crystal & symmetry & theory & formation energy per atom [eV per atom] \\
\hline
PtSc2Te2 & P-3m1 & DFT (r2SCAN) & -1.0 \\
Ca2NiF6 & P-3 & r2SCAN+U+rVV10 & -3.6 \\
TiNi6Pt4ZnAl8 & P4/mmm & DFT (r2SCAN) & -0.8 \\
Gd3Bi2O8 & Cm & DFT (r2SCAN) & -2.6 \\
Li3Mg5Ti14Si2O32 & P1 & r2SCAN+U & -3.1 \\
Ga2ZrTe4 & R3m & rev-vdW-DF2 & -0.5 \\
Lu2Te3 & C2/m & r2SCAN+D4 & -1.5 \\
Ni9SiTe2 & P-4m2 & DFT (r2SCAN) & -0.2 \\
trirutile MnSb2O6 & - & DFT (r2SCAN) & -1.7 \\
Ag3SbSe4 & I-42m & r2SCAN+rVV10 & -0.1 \\
SrSc4O6 & Cmcm & DFT (r2SCAN) & -3.4 \\
KCu9 & P-31m & r2SCAN+rVV10 & 0.2 \\
ZnSi3C2N2 & P-4m2 & DFT (r2SCAN) & -0.6 \\
Dy5Lu3Ir2Al2 & F-43m & DFT (r2SCAN) & -0.6 \\
Li2HfCl6 & P-31m & HSE06+D3 & -2.1 \\
BSb & F-43m & r2SCAN+rVV10 & 0.3 \\